Calculated properties

[scalar-relativistic r2SCAN] pair of neutral Mn and In atoms in vacuum, lowest state identified, atoms colliding head-on, vs. initial relative kinetic energy (remark: not checked against measurements): distance of closest approach (at 1000 eV) = 0.609 Å, distance of closest approach (at 3000 eV) = 0.4318 Å